Simulation summary

Au$_{3}$Cd$_{2}$ (C2/m)
functional: GGA-PBEsol
formation energy: -0.16 eV per atom

KAuS5 (Ibam)
functional: GGA-PBEsol
remark: doubtful: it includes the strain energy of another functional's geometry
formation energy: -0.34 eV per atom